According to harmonic free energies on optB88-vdW//rev-vdW-DF2, I overlayer of adatoms on Si-terminated NiSi$_2$(111) (1.15 nm² of surface per periodic cell) (remark: not checked against measurements; rough, and ignores reactions; a lower bound, as no denser layer was counted) has an equilibrium coverage (200 °C, under 10 Pa of I2) of 7.8 per nm² and an equilibrium coverage (300 °C, under 10 Pa of I2) of 7.8 per nm².
According to harmonic free energies on r2SCAN+rVV10//rev-vdW-DF2, an adlayer of atomic O on Ni/Si-terminated NiSi(010) (axes b < a < c) (1.16 nm² cell) (remark: not checked against measurements; rough, and ignores reactions; a lower bound, as no denser layer was counted) has an equilibrium coverage (200 °C, under 10 Pa of O2) of 17.3 per nm², an equilibrium coverage (300 °C, under 10 Pa of O2) of 17.3 per nm² and an equilibrium coverage (400 °C, under 10 Pa of O2) of 17.3 per nm².
At the harmonic free energies on rev-vdW-DF2 level, an adlayer of atomic H on Si/Ti-terminated Ti5Si3(0001) (1.44 nm² cell) (remark: not checked against measurements; rough, and ignores reactions) shows an equilibrium coverage (200 °C, under 10 Pa of H2) of 4.2 per nm², an equilibrium coverage (300 °C, under 10 Pa of H2) of 4.2 per nm² and an equilibrium coverage (400 °C, under 10 Pa of H2) of 2.1 per nm².
At the harmonic free energies on rev-vdW-DF2 level, NO on HfN(100) with mixed Hf/N termination (1.03 nm² of surface per periodic cell) (remark: not checked against measurements; rough, and ignores reactions; a lower bound, as no denser layer was counted) shows an equilibrium coverage (200 °C, under 10 Pa of NO) of 7.8 per nm², an equilibrium coverage (300 °C, under 10 Pa of NO) of 7.8 per nm² and an equilibrium coverage (400 °C, under 10 Pa of NO) of 5.8 per nm².
According to harmonic free energies on optB88-vdW//rev-vdW-DF2, an adlayer of NO on Co/Si-terminated CoSi2(110) (1.21 nm² cell) (remark: not checked against measurements; rough, and ignores reactions; a lower bound, as no denser layer was counted) has an equilibrium coverage (200 °C, under 10 Pa of NO) of 9.9 per nm², an equilibrium coverage (300 °C, under 10 Pa of NO) of 9.9 per nm² and an equilibrium coverage (400 °C, under 10 Pa of NO) of 9.9 per nm².
According to harmonic free energies on rev-vdW-DF2, an adlayer of NH3 on N/Ti-terminated TiN(100) (1.07 nm² cell) (remark: not checked against measurements; rough, and ignores reactions) has an equilibrium coverage (200 °C, under 10 Pa of NH3) of 0.0 per nm², an equilibrium coverage (300 °C, under 10 Pa of NH3) of 0.0 per nm² and an equilibrium coverage (400 °C, under 10 Pa of NH3) of 0.0 per nm².
According to harmonic free energies on RPBE//rev-vdW-DF2, the NH$_3$/C54-TiSi$_2$(131) adlayer (Si/Ti-terminated substrate, axes a < b < c) (1.11 nm² of surface per periodic cell) (remark: not checked against measurements; rough, and ignores reactions) has an equilibrium coverage (200 °C, under 10 Pa of NH3) of 0.0 per nm², an equilibrium coverage (300 °C, under 10 Pa of NH3) of 0.0 per nm² and an equilibrium coverage (400 °C, under 10 Pa of NH3) of 0.0 per nm².
According to harmonic free energies on rev-vdW-DF2, an atomic hydrogen overlayer on the silicon-terminated (210) face of HfSi (unit cell with b < c < a) (1.07 nm² of surface per periodic cell) (remark: not checked against measurements; rough, and ignores reactions) has an equilibrium coverage (200 °C, under 10 Pa of H2) of 0.0 per nm², an equilibrium coverage (300 °C, under 10 Pa of H2) of 0.0 per nm² and an equilibrium coverage (400 °C, under 10 Pa of H2) of 0.0 per nm².
According to harmonic free energies on RPBE//rev-vdW-DF2, atomic zinc adsorbed as a layer on Ru(0001) (1.02 nm² of surface per periodic cell) (remark: not checked against measurements; rough, and ignores reactions; a lower bound, as no denser layer was counted) has an equilibrium coverage (200 °C, under 10 Pa of Zn) of 15.7 per nm², an equilibrium coverage (300 °C, under 10 Pa of Zn) of 15.7 per nm² and an equilibrium coverage (400 °C, under 10 Pa of Zn) of 15.7 per nm².
At the harmonic free energies on r2SCAN+rVV10//rev-vdW-DF2 level, atomic zinc adsorbed as a layer on Ni(111) (0.85 nm² of surface per periodic cell) (remark: not checked against measurements; rough, and ignores reactions; a lower bound, as no denser layer was counted) shows an equilibrium coverage (200 °C, under 10 Pa of Zn) of 18.9 per nm², an equilibrium coverage (300 °C, under 10 Pa of Zn) of 18.9 per nm² and an equilibrium coverage (400 °C, under 10 Pa of Zn) of 18.9 per nm².
According to harmonic free energies on rev-vdW-DF2, an overlayer of NH$_3$ species on the ZrSi$_2$(021) slab terminated by Si atoms (bulk axes c < a < b) (0.92 nm² of surface per periodic cell) (remark: not checked against measurements; rough, and ignores reactions) has an equilibrium coverage (200 °C, under 10 Pa of NH3) of 0.0 per nm², an equilibrium coverage (300 °C, under 10 Pa of NH3) of 0.0 per nm² and an equilibrium coverage (400 °C, under 10 Pa of NH3) of 0.0 per nm².
According to harmonic free energies on optB88-vdW//rev-vdW-DF2, an adlayer of NH3 on Al-terminated RuAl(100) (1.07 nm² cell) (remark: not checked against measurements; rough, and ignores reactions) has an equilibrium coverage (200 °C, under 10 Pa of NH3) of 0.0 per nm², an equilibrium coverage (300 °C, under 10 Pa of NH3) of 0.0 per nm² and an equilibrium coverage (400 °C, under 10 Pa of NH3) of 0.0 per nm².
At the harmonic free energies on r2SCAN+rVV10//rev-vdW-DF2 level, N overlayer of adatoms on Si-terminated Mo$_5$Si$_3$(110) (1.01 nm² of surface per periodic cell) (remark: not checked against measurements; rough, and ignores reactions) shows an equilibrium coverage (400 °C, under 10 Pa of N2) of 1.0 per nm².
At the harmonic free energies on rev-vdW-DF2 level, PF$_3$-covered Mo/Si-terminated tetragonal MoSi$_2$(110) (1.25 nm² of surface per periodic cell) (remark: not checked against measurements; rough, and ignores reactions) shows an equilibrium coverage (300 °C, under 10 Pa of PF3) of 4.8 per nm² and an equilibrium coverage (400 °C, under 10 Pa of PF3) of 3.2 per nm².
At the harmonic free energies on r2SCAN+rVV10//rev-vdW-DF2 level, atomic hydrogen adsorbed as a layer on Pt(111) (1.29 nm² of surface per periodic cell) (remark: rough, and ignores reactions) shows an equilibrium coverage (200 °C, under 10 Pa of H2) of 9.3 per nm², an equilibrium coverage (300 °C, under 10 Pa of H2) of 2.3 per nm² and an equilibrium coverage (400 °C, under 10 Pa of H2) of 0.0 per nm².
At the harmonic free energies on RPBE//rev-vdW-DF2 level, atomic oxygen adsorbed as a layer on Rh(111) (1.01 nm² of surface per periodic cell) (remark: rough, and ignores reactions) shows an equilibrium coverage (200 °C, under 10 Pa of O2) of 7.9 per nm², an equilibrium coverage (300 °C, under 10 Pa of O2) of 7.9 per nm² and an equilibrium coverage (400 °C, under 10 Pa of O2) of 7.9 per nm².